formula  space group  case  theory  remark  result
trigonal GeSi11  P3m1, #156  point defect P_{Si} (site 3 of 11), 1 in every 44 substituted  MS2  doubtful  net spin moment of the cell 0.334 μB; largest spin moment on one atom 0.016 μB
rhombohedral FeCr3O6  R3, #146  point defect Li_{i}^×, cell size N_atoms = 40  PBEsol  -  net spin moment of the cell 7 μB; largest spin moment on one atom 3.444 μB
tetragonal ordered LiBa0.5Sr0.5F3  P4/mmm, #123  point defect Cd_{Li}, Cd doping level: 25%  LDA  doubtful  net spin moment of the cell 0.375 μB; largest spin moment on one atom 0.184 μB
trigonal ordered W0.5Mo0.5Se2  P-3m1, #164  point defect Se_{W}^×, cell size N_atoms = 36  LDA  doubtful  net spin moment of the cell 0.009 μB
tetragonal CdAg2O4  I41/amd, #141  point defect V_{Ag}^×, cell size N_atoms = 28  SCAN  doubtful  net spin moment of the cell 3 μB
orthorhombic indium oxyfluoride (InOF)  Fddd, #70  point defect Zn_{In}, 1 in every 8 substituted  PBE  -  net spin moment of the cell 0.929 μB; largest spin moment on one atom 0.144 μB
trigonal ordered Cd0.25Zn0.75S  P3m1, #156  point defect As_{S} (site 3 of 4), 1 in every 16 substituted  PBE  doubtful: the moment doesn't fit the electron count, so bands are partly filled on this k-mesh  net spin moment of the cell 0.780 μB; largest spin moment on one atom 0.215 μB
tetragonal YGa6InN8  P-42m, #111  point defect Co_{Ga} (site 1 of 3), 1 in every 12 substituted  PBE  doubtful  net spin moment of the cell 4 μB
rhombohedral nickel oxide (NiO)  R-3m, #166  point defect Li_{i}^×, cell size N_atoms = 28  PBEsol  doubtful: the moment doesn't fit the electron count, so bands are partly filled on this k-mesh  net spin moment of the cell 0.816 μB; largest spin moment on one atom 1.243 μB
trigonal AlGa2P2As  P3m1, #156  point defect Ge_{P} (next to 3 Al and 1 Ga), 1 in every 8 substituted  HSE06  doubtful  net spin moment of the cell 0.000 μB; largest spin moment on one atom 0.000 μB
tetragonal AlGa2N3  I-4m2, #119  point defect Ge_{N} (next to 4 Ga), 1 in every 15 substituted  PBE  -  net spin moment of the cell 1 μB; largest spin moment on one atom 0.132 μB
SnGeP4O14  P1  Si substituting for P (site 3 of 4), 25% Si  SCAN  -  net spin moment of the cell 1 μB; largest spin moment on one atom 0.272 μB